First-principles data

formula	symmetry	case	theory	result
Ge4 S1 Te3	Pm	uniaxially strained by -1% along [001]	rev-vdW-DF2	lattice parameter a 4.311 Å; unit-cell edge length b 4.114 Å; unit cell dimension c 11.79 Å; theoretical density 5.608 g/cm^3; mean NN distance 2.719 Å; min. S–1NN distance 2.507 Å
Li2 O3 Te1	Cc	(100) in-plane biaxial strain of -1%	LDA	lattice parameter a 5.417 Å; unit-cell edge length b 9.159 Å; unit cell dimension c 6.046 Å; theoretical density 4.522 g/cm^3; mean NN distance 1.906 Å; min. O–1NN distance 1.883 Å
Se1 Sn3 Te2	P-3m1	at 1 GPa	GGA-PBE	lattice parameter a 4.410 Å; unit cell dimension c 10.78 Å; theoretical density 6.318 g/cm^3; mean NN distance 3.094 Å; average nearest-neighbor distance at the 6-coordinate Sn site 3.117 Å
Ca2BiTaO6	Pmm2	-	r2SCAN+rVV10	lattice parameter a 3.866 Å; unit-cell edge length b 7.725 Å; unit cell dimension c 5.384 Å; theoretical density 5.846 g/cm^3; mean NN distance 2.046 Å
C1 O1 Zr2	R-3m	at 7.5 GPa	GGA-PBEsol	lattice parameter a 3.225 Å; unit cell dimension c 15.90 Å; theoretical density 7.320 g/cm^3; mean NN distance 2.262 Å; average nearest-neighbor distance at the 6-coordinate C site 2.238 Å
Cu12Sn2SiGe	Fmm2	-2% biaxial strain in the (010) plane	GGA-PBE	lattice parameter a 8.335 Å; unit-cell edge length b 11.37 Å; unit cell dimension c 9.107 Å; theoretical density 8.471 g/cm^3; mean NN distance 2.569 Å; min. Ge–1NN distance 2.586 Å
Hf1 Si4 Ti1 W2	Pmm2	(001) in-plane biaxial strain of -1.2%	LDA	lattice parameter a 2.933 Å; unit-cell edge length b 7.820 Å; unit cell dimension c 5.183 Å; theoretical density 9.865 g/cm^3; mean NN distance 2.552 Å; min. Hf–1NN distance 2.676 Å
C1 Hf1 N1 W1	P3m1	-	GGA-PBEsol	lattice parameter a 2.972 Å; unit cell dimension c 5.771 Å; theoretical density 14.61 g/cm^3; mean NN distance 2.203 Å; min. W–1NN distance 2.158 Å; maximum first-shell bond length around tungsten 2.185 Å
Hg2 S1 Te1	Ima2	-	GGA-PBEsol	lattice parameter a 7.290 Å; unit-cell edge length b 7.311 Å; unit cell dimension c 7.359 Å; theoretical density 9.498 g/cm^3; mean NN distance 2.703 Å
Ge5 Si2 Sn1	Cm	-	GGA-PBE	lattice parameter a 8.200 Å; unit-cell edge length b 8.193 Å; unit cell dimension c 7.072 Å; theoretical density 4.609 g/cm^3; mean NN distance 2.442 Å; cell angle beta (conventional cell) 125.3 degrees
In2 Mn1 O6 Ti1	P-6m2	-	LDA	lattice parameter a 3.317 Å; unit cell dimension c 11.92 Å; theoretical density 6.265 g/cm^3; mean NN distance 1.972 Å; min. O–1NN distance 1.912 Å; maximum first-shell bond length around oxygen 2.209 Å
Li6SiMoO8	Pm	+3% biaxial strain in the (001) plane	GGA-PBE	lattice parameter a 5.162 Å; unit-cell edge length b 6.536 Å; unit cell dimension c 5.364 Å; theoretical density 2.695 g/cm^3; mean NN distance 1.803 Å; min. Si–1NN distance 1.663 Å